Calculated properties

At the r2SCAN-D4//ωB97X-D3(BJ) level, the gas-phase abstraction pathway from AlH(CH3)2 + Br to AlH(CH2)(CH3) + HBr (remark: the same calculation in ωB97M-V missed its lab check on activation energies; the saddle lies below the separated products) shows an activation enthalpy at 298 K (from separated reactants, doublet path) of 4.0 kJ/mol.

According to DFT-r2SCAN, an O atom (bonded to 3 In and 1 Zn at 2.02 to 2.16 Å) in a-InGaZnO (In:Ga:Zn = 10:1:1) (defect-free, quenched sample 6) (remark: such values missed their lab check; a learned potential made the glass; the sign means little, as η is near 1) has a quadrupole coupling C_Q of ¹⁷O of -1.19 MHz and a field-gradient asymmetry η of 0.92.

At the rev-vdW-DF2 level, the band of the bend of CH bonded to two C and Hf (the 4th highest in wavenumber of 4 such; 4 modes per cell) at the reacting site after the step O-H* + Hf(MeCp)2Me(OMe) → O-Hf(MeCp)2Me* + MeOH on alpha-cristobalite SiO2 (101) surface carrying 4.9 × 10¹⁴ single silanols/cm² (1.6 nm² cell) (remark: such values missed their lab check in r2SCAN+rVV10; the product may have lower forms) shows a harmonic wavenumber (intensity-weighted mean) of 787 cm-1.

At the DFT-HSE06 level, In-site Na in InAl3P4 [P-43m] (an ordered alloy) shows a zero phonon line (electron capture at charge -1) of 1.31 eV, a relaxation energy (electron capture at charge -1) of 0.30 eV, a mean phonon energy (electron capture at charge -1) of 37 meV, a lower bound on the Huang Rhys factor (electron capture at charge -1) of 8.1, a classical barrier to nonradiative capture (electron capture at charge -1) of 0.86 eV and an emission peak if radiative (electron capture at charge -1) of 1.01 eV.

At the DFT-r2SCAN level, a free-standing 0.89 nm thick (0001) film of Re [P63/mmc] (4 atomic layers) shows a density of states at the Fermi level of 0.563 states/(eV atom).

According to DFT-r2SCAN, a Ga atom (bonded to 4 O at 1.77 to 1.89 Å) in a-InGaZnO (In:Ga:Zn = 1:3:6) (defect-free, quenched sample 6) (remark: such values missed their lab check; a learned potential made the glass) has a quadrupole coupling C_Q of ⁷¹Ga of -19.4 MHz and a field-gradient asymmetry η of 0.47.

According to DFT-PBEsol, the band of the free N-H stretch of hydrogen-bonded NH2 bonded to Hf and Si (the higher in wavenumber of 2 such; one mode per cell) at the reacting site before the step N-H* + N-Hf(NH2)3* → (N)2Hf(NH2)2* + NH3 (earlier: HfCl4 binds at N-H and loses Cl as HCl, then NH3 replaces the grafted group's Cl with NH2, releasing HCl (three times)) on β-Si3N4(0001) surface terminated with 6.0 NH2 and 6.0 NH per nm² (1.5 nm² cell) (remark: not checked against measurements) has an infrared intensity (per cell, field normal to the surface) of 3.1 km/mol.

According to DFT-HSE06, a F–F defect pair (F_O–F_i) in monoclinic ZrO2 [P21/c] (charge +1, spin 1/2, on the O site with 3 Zr at a mean 2.09 Å, about C1 symmetry, nucleus: O with 1 F at 2.09 Å and 3 Zr at 2.16 to 2.29 Å, with the most spin) has a net p spin on the atom (in its PAW sphere) of 0.656 electrons.